When ordered KTa$_{0.5}$Nb$_{0.5}$O$_3$ (Cm) (+1% [001] uniaxial strain) is calculated with DFT (r2SCAN), the V/N is 12.9 Å³/atom. When Al$_2$B$_3$As$_3$Sb$_2$ (Imm2) (+2% [010] uniaxial strain) is calculated with DFT (PBEsol), the V/N is 19.0 Å³/atom. We ran DFT (r2SCAN) on discandium carbide (P$\bar{3}$m1) and found that its V/N is 18.1 Å³/atom. We ran DFT (PBEsol) on α-nickel molybdate (C2/m) and found that its V/N is 11.9 Å³/atom.